At the hybrid DFT (HSE06) level, the (001) surface of B19 VPt (Pmma) (9.5 Å film) shows a calculated band gap of 0.00 eV. According to HSE06+D3(BJ), Mo2VSnS8 (Imm2) has a calculated band gap of 0.00 eV. According to DFT (PBEsol), the (10-10) Al3 Ir1 Pd2 Y3 surface (P-62m) (film thickness 6.0 Å) has a calculated band gap of 0.00 eV. At the hybrid DFT (HSE06) level, the (0001) surface of Pt2Cu (P63/mmc) (13.2 Å film) shows a calculated band gap of 0.00 eV. According to TPSS, Ag1 Br4 H2 Rb1 (I222) has a calculated band gap of 3.23 eV. At the hybrid DFT (HSE06) level, Hg2 U1 (P6/mmm) shows a calculated band gap of 0.00 eV. At the hybrid DFT (HSE06) level, the (100) Cu1 La2 Pd2 surface (Immm) (film thickness 9.1 Å) shows a calculated band gap of 0.00 eV. At the hybrid DFT (HSE06) level, the (11-20) Pd1 Rh2 Ru1 surface (R-3m) (film thickness 4.0 Å) shows a calculated band gap of 0.00 eV. According to DFT (PBEsol), the (11-20) Au1 In2 Ni1 Pd1 surface (P3m1) (film thickness 4.4 Å) has a calculated band gap of 0.00 eV. At the rVV10 level, a two-dimensional crystal of Hf3 Se8 Sn1 (P2/m) (number of layers: 2) shows a calculated band gap of 0.00 eV. At the DFT-LDA level, Co1 Fe4 (Fmmm) shows a calculated band gap of 0.00 eV. According to HISS, the (010) Cu1 S3 Sr1 Y1 surface (P21/m) (film thickness 3.9 Å) has a calculated band gap of 3.36 eV. According to hybrid DFT (HSE06), the (100) Ge2 Hf1 Ni1 surface (P4/nmm) (film thickness 3.8 Å) has a calculated band gap of 0.00 eV. At the hybrid DFT (HSE06) level, the (100) Ba3 Ca1 Sr2 surface (Cmmm) (film thickness 16.6 Å) shows a calculated band gap of 0.00 eV. At the HSE06+D3(BJ) level, a two-dimensional crystal of Cl3 Ti1 (C2/c) (number of layers: 1) (remark: doubtful: the cells may differ in a second way, such as a distortion that only some of them made, so their differences needn't come from the stated change) shows a calculated band gap of 2.51 eV. At the HSE12s level, Cr1 Mn1 Pt6 (P4/mmm) shows a calculated band gap of 0.00 eV.